With r²SCAN+rVV10, we obtain for the band of the bend of OH bonded to Si (mixed with the Si-O stretch of OH bonded to Si; the lower in wavenumber of 2 such; 3 modes per cell) at the reacting site before the step O-H* + Si(nPr)Cl3 → O-SiCl3* + C3H8 on α-cristobalite SiO$_{2}$(101) surface with 4.9 single silanol groups per nm² (cell area 1.6 nm²) a share of the named motion in the band of 64 %.